Calculations on SnAl3Pt4Sr2 (P-4m2, tetragonal) with r2SCAN yield a DOS at EF with SOC of 0.47 per eV per atom.
With r2SCAN, we obtain for LaY15Sc4 (P4/mmm) a magnetization M of 0.00 μ_B/atom.
Calculations on AlCuIBr3 (P1, triclinic) with r2SCAN + spin-orbit coupling yield a spin splitting ΔEVB of 0.00 meV, a k-linear spin-splitting coefficient of the valence band of 0.08 eV Å, a conduction-band spin splitting of 0.00 meV and a spin-splitting parameter α of the conduction band of 0.13 eV Å.
With r2SCAN+rVV10 shifted to the HSE06 gap, we obtain for BiNO6Se (C2/c, monoclinic) a n (λ = 589 nm, E at 56° to a) of 1.89, a refractive index at 589 nm at 33° to the c axis of 2.04 and an index of refraction along b at a wavelength of 589 nm of 2.12.
Calculations on ThLiNaS3 (P21/m, monoclinic) with r2SCAN yield an effective hole mass 2° away from the [101] direction of 0.67 m0, a b-axis hole mass mh,b of 3.7 m0 and an effective hole mass 16° away from the [10−1] direction of 12 m0.
With r2SCAN, we obtain for Mg2Ni2Ga (Immm) a per-atom electron population of the occupied Ni(3d) states of 9.0, a band center ε_3d − EF of occupied Ni states of -1.81 eV, a per-atom electron population of the occupied Ga(4s) states of 1.5, a band center ε_4s − EF of occupied Ga states of -6.87 eV, a per-atom electron population of the occupied Ga(4p) states of 3.0 and a band center ε_4p − EF of occupied Ga states of -3.45 eV.
With r2SCAN, we obtain for Au6Ge2Sb (C2/m) an optical dielectric constant (real part, 633 nm) of -27 and an imaginary part of the dielectric function at 633 nm of 24.
Calculations on CrTeBr (P3m1, trigonal) with r2SCAN+rVV10 yield an effective mass of electrons in the (001) plane of 1.2 m0 and an electron m* (∥ c) of 1.1 m0.
Calculations on Ba8Pd2Pt (C2/m) with r2SCAN yield a bulk modulus of 16 GPa.
Calculations on Np3CuK4O12 (I4/mmm, tetragonal) with r2SCAN yield an effective mass of electrons in the (001) plane of 3.0 m0.
Calculations on TiGe2F8 (C2/m, monoclinic) with r2SCAN+U+rVV10 yield a me* of 16.00 m0.
Calculations on Au (R-3m, rhombohedral) with r2SCAN yield a Fermi-level DOS projected onto Au 5d orbitals (per eV per Au atom) of 0.085.
With r2SCAN+rVV10, we obtain for ZrAuKTe3 (P21/m, monoclinic) an average volume per atom of 30.1 A^3/atom.
With r2SCAN, we obtain for Cu6Pd6Y (Immm, orthorhombic) a wavelength of the dip in reflectivity of 480 nm and a reflectivity at the dip of 53 %.
With GW (G0W0 from r2SCAN), we obtain for α-Ga2O3 a computed band gap of 5.22 eV. When Ga2O3 (R-3c) is measured, the band gap is 5.1 eV (α, corundum).
With r2SCAN, we obtain for Pt2CoLa8 (C2/m, monoclinic) (remark: metallic, and in good metals electrons carry most of the heat) a B/G ratio of 1.97, a speed of sound (longitudinal) of 2.58 km/s, a transverse acoustic velocity of 1.42 km/s, an average elastic wave velocity vm of 1.58 km/s, a Debye characteristic temperature of 148 K and a minimum lattice thermal conductivity of 0.30 W m-1 K-1.